r²SCAN+rVV10 gives ZrSnPt2S2Se6 (Pm) (superlattice, 2/2 stacking) a theoretical band gap of 0.63 eV.
LDA predicts that Ni6CuAu (P2/c) (superlattice, 2/2 stacking) (remark: doubtful: it includes the strain energy of another functional's geometry) has a formation energy of 0.10 eV per atom.